{"compound": "Fe", "space_group": "No. 225", "system": "(001) facet, 7.3-Å-thick slab", "method": "WC", "average DOS within approximately ±0.2 eV of the Fermi level [states/eV per atom]": 1.369, "spin polarization near the Fermi level [%]": 1.07, "maximum local spin moment [Bohr magnetons]": 2.351}
{"compound": "Al₂In₂ScYN₆", "space_group": "No. 6", "method": "r2SCAN", "volume [Å3/atom]": 11}
{"compound": "Li2AuGa", "space_group": "F-43m", "system": "(110) surface, 8.7 Å film", "method": "SevenNet-0 (machine-learned potential)", "surface energy γ [J/m²]": 0.6}
{"compound": "Sn₃Cd₂O₈", "space_group": "No. 12", "system": "Sn(Cd) (q = 0), 26-atom host supercell, chemical potentials taken from the elemental phases", "method": "LDA", "remark": "doubtful: it includes the strain energy of another functional's geometry", "energy of formation [eV]": 0.0}